First-principles data

Crystal; Method; Remark; Defect segregation energy with respect to bulk CuAl2 (negative = bound) [eV]
diffusion of the pair of substitutional Ru and a vacancy on Cu sites along the (211) twin boundary in θ-CuAl2; r2SCAN meta-GGA; not checked against measurements; -0.73